compound; space group; system; functional; calculated band gap [eV]
Y2ScN3; P-3m1, no. 164; start: r²SCAN; GW (G0W0@r²SCAN); 1.1